Calculated properties

crystal; functional; magnetization M [Bohr magnetons per atom]
ε-In2S3; hybrid DFT (HSE06); 0.0